Calculated properties

| Compound | Symmetry | System | Functional | Remark | Result |
|---|---|---|---|---|---|
| Zr2Fe2Cu | C2/c, #15 | - | PBEsol | - | E_form -0.13 eV per atom |
| low cristobalite (silicon(IV) oxide) | - | - | PBEsol | - | orientationally averaged effective hole mass (harmonic average) 1.808 m_0 |
| MoSiC2 | P-4m2 | at 7.5 GPa | r²SCAN | - | mean atomic volume 11.4 Å³ per atom |
| C3H5N9 | P-1, #2 | biaxially strained by +2% in the (001) plane | r2SCAN+D3(BJ) | doubtful | orientationally averaged effective hole mass (harmonic average) 5.510 m_0 |